Simulation summary

(10$\bar{1}$1) W$_6$Ag surface (R$\bar{3}$), 7.8 Å thick by r2SCAN+rVV10 -> density of states N(E) averaged over approximately E$_F$ ± 0.2 eV 0.821 states/eV per atom